Simulation summary

With HSE06 on r2SCAN geometries, we obtain for an O atom (bonded to 1 In, 1 Ga and 1 Zn; 3.18 Å from the defect) at an O vacancy (charge 0; the missing O was bonded to 1 Ga and 2 Zn; nearest metals Ga at 1.4 Å, Zn at 1.6 Å, Zn at 2.4 Å, Zn at 3.2 Å and In at 3.5 Å) in a-InGaZnO4 (low density, 5.24 g/cc) (remark: such values missed their lab check; a learned potential made the glass) a ¹⁷O C_Q of 5.44 MHz.